Computed values

Q: What does GGA-PBEsol give for I substituting for S (site 2 of 3) in Cu3AsS4 (Pmn21) (1 in 16)?
A: The substitution energy is 0.83 eV.

Q: What does r2SCAN+rVV10 give for Br substituting for Te (site 3 of 4) in MgCd5Se2Te4 (P3m1) (1 in 12) (remark: doubtful: it includes the strain energy of another functional's geometry)?
A: The substitution energy is 0.51 eV.